Relaxed structures from a DFT study of the reaction AlH(CH3)2* → AlH(CH3)* + CH3* on Al-terminated Al3Ti(110) precovered with 3.6 N(CH3)2 per nm²

They can include metastable forms and reference structures, such as a clean host or a free molecule. Learned potentials proposed many of the starting structures, and made any amorphous part.

A slab (Al66C10H30N5Ti18), relaxed in rev-vdW-DF2 with the first 48 atoms held:
129
Lattice="10.842 0 0 -2.7105 12.9145 0 0 0 25" pbc="T T F"
Al 1.355 2.152 6
Al 4.066 2.152 6
Al 6.776 2.152 6
Al 9.487 2.152 6
Al -1.355 6.457 6
Al 1.355 6.457 6
Al 4.066 6.457 6
Al 6.776 6.457 6
Al -1.355 10.762 6
Al 1.355 10.762 6
Al 4.066 10.762 6
Al 6.776 10.762 6
Al 0 0 7.355
Ti 2.711 0 7.355
Al 5.421 0 7.355
Ti 8.132 0 7.355
Ti 0 4.305 7.355
Al 2.71 4.305 7.355
Ti 5.421 4.305 7.355
Al 8.132 4.305 7.355
Al 0 8.61 7.355
Ti 2.711 8.61 7.355
Al 5.421 8.61 7.355
Ti 8.131 8.61 7.355
Al 1.355 2.152 8.71
Al 4.066 2.152 8.71
Al 6.776 2.152 8.71
Al 9.487 2.152 8.71
Al -1.355 6.457 8.71
Al 1.355 6.457 8.71
Al 4.066 6.457 8.71
Al 6.776 6.457 8.71
Al -1.355 10.762 8.71
Al 1.355 10.762 8.71
Al 4.066 10.762 8.71
Al 6.776 10.762 8.71
Ti 0 0 10.066
Al 2.711 0 10.066
Ti 5.421 0 10.066
Al 8.132 0 10.066
Al 0 4.305 10.066
Ti 2.71 4.305 10.066
Al 5.421 4.305 10.066
Ti 8.132 4.305 10.066
Ti 0 8.61 10.066
Al 2.711 8.61 10.066
Ti 5.421 8.61 10.066
Al 8.131 8.61 10.066
Al 1.333 2.147 11.371
Al 6.783 2.161 11.391
Al 9.464 2.156 11.42
Al -1.338 6.469 11.433
Al 1.36 6.463 11.424
Al 4.086 6.47 11.427
Al 6.782 6.47 11.439
Al -1.351 10.757 11.365
Al 1.353 10.769 11.399
Al 4.061 10.768 11.36
Al 4.053 2.152 11.454
Al 6.781 10.759 11.453
Ti 0.012 4.281 12.717
Ti 5.434 4.276 12.723
Ti 2.715 8.635 12.746
Ti -0.022 12.896 12.749
Ti 5.401 12.85 12.726
Ti 8.153 8.627 12.755
Al 8.142 4.348 12.921
Al 0.013 8.619 12.85
Al 5.435 8.645 12.874
Al 5.411 0.061 12.997
Al 8.089 12.868 13.009
Al 2.732 4.275 13.063
Al 1.333 2.137 13.983
Al -1.332 10.75 13.977
Al 1.35 10.777 14.047
Al 4.032 10.758 13.978
Al 6.784 2.209 14.076
Al 9.521 2.194 14.099
Al 1.388 6.546 14.127
Al 4.037 6.504 14.111
Al -1.352 6.53 14.164
Al 6.807 6.555 14.163
Al 4.061 2.122 14.323
Al 6.784 10.727 14.416
N 8.149 2.191 15.556
N 5.382 6.515 15.587
N 0.051 6.593 15.622
H 8.133 0.078 15.663
H 5.37 4.392 15.831
H -0.004 8.706 15.842
H 0.123 4.487 15.908
H 5.375 8.614 15.875
H 8.145 4.277 15.958
H 5.13 0.183 16.231
N 4.01 1.969 16.183
C 8.191 0.942 16.34
N 6.811 10.665 16.277
C 5.32 5.309 16.438
H -1.986 10.143 16.397
C 8.155 3.32 16.502
H 2.753 3.635 16.459
C 0.147 5.412 16.505
C 5.322 7.695 16.468
C 0.06 7.805 16.468
H 4.761 11.07 16.617
C 4.418 0.751 16.851
H 9.136 0.868 16.909
H 7.347 0.9 17.049
C 3.057 2.711 16.977
H 4.376 5.296 17.012
H 3.557 0.076 17.065
H 9.057 3.281 17.138
H 1.092 5.435 17.079
H 4.381 7.695 17.05
H 0.993 7.858 17.058
C 7.995 10.355 17.052
H 2.129 2.127 17.186
H 7.269 3.271 17.158
H 6.155 5.31 17.16
H -0.69 5.399 17.225
H 6.171 7.69 17.176
H -0.798 7.796 17.164
C 5.691 10.86 17.172
H 7.846 9.461 17.697
H 8.283 11.194 17.722
H 4.907 0.967 17.825
H 5.503 9.962 17.797
H 5.865 11.696 17.881
H 3.48 2.996 17.964
